Calculated properties

monoclinic VMnB₂ (No. 15)
functional: r2SCAN
density: 6.08 g/cm³
energy above competing phases: 66 meV/atom
cohesive energy: 5.70 eV/atom
states at Fermi level: 0.43 per eV per atom